Calculated properties

DFT (r2SCAN) predicts that Hf2Nb3Si4 (No. 62) has a bulk modulus of 184 GPa.
DFT (r2SCAN) predicts that BaLaTi2N4 (No. 99) has a bulk modulus of 142 GPa.
r²SCAN+U+rVV10 predicts that CrOF (No. 59) has a bulk modulus of 84 GPa.
r²SCAN+U gives Cs3Mo2O8 (C2/m) a bulk modulus of 24 GPa.
DFT (r2SCAN) predicts that LiMgAl4V6O16 (No. 20) has a bulk modulus of 199 GPa.
DFT (r2SCAN) gives PtCu3Be4 (No. 229) a bulk modulus of 171 GPa.
DFT (r2SCAN) gives LiHg10Zn6RuO18 (P1) a bulk modulus of 78 GPa.
r²SCAN+rVV10 gives Au2SiS3 (No. 2) a bulk modulus of 21 GPa.
DFT (r2SCAN) predicts that aluminum titanate (No. 15) has a bulk modulus of 229 GPa.
r²SCAN+U gives Mn8TiSi15O40 (No. 2) a bulk modulus of 140 GPa.
DFT (r2SCAN) predicts that chalcopyrite BeCN2 (No. 122) has a bulk modulus of 332 GPa.
r²SCAN+rVV10 predicts that half-Heusler TiPtGe (F-43m) has a bulk modulus of 172 GPa.